When a Ga atom (bonded to 5 O; 3.82 Å from the defect) at an O vacancy (charge +2; the missing O was bonded to 1 Ga and 2 Zn; nearest metals Ga at 2.2 Å, Zn at 2.4 Å, Zn at 2.6 Å, Ga at 3.2 Å and Ga at 3.5 Å) in amorphous In-Ga-Zn-O (In:Ga:Zn = 1:4:1) is calculated with r2SCAN meta-GGA (remark: not checked against measurements; a learned potential made the glass; includes a lasting rearrangement of the glass; without the cell's charged background, about 0.2 eV higher per unit of positive charge; with the core hole its sign may differ), the initial-state gallium 1s core-electron binding energy minus its mean value in the film without defects is 0.24 eV and the initial-state Ga 1s core-level binding energy shift relative to the same atom in the defect-free structure is 0.22 eV. We ran harmonic transition-state theory on rev-vdW-DF2 on the elementary step SiHCl* + * → SiH* + Cl* on Rh(100) (remark: this method missed its lab check on barriers; the saddle is mainly another motion than the bond's breaking) and found that its log10(k1/s⁻¹), forward step, T = 200 °C is 12.1, its log10(k1/s⁻¹), forward step, T = 300 °C is 12.1, its log10(k1/s⁻¹), forward step, T = 400 °C is 12.1 and its log10 of the reverse reaction rate per site in s⁻¹ at unit coverages and 300 °C is 1.5.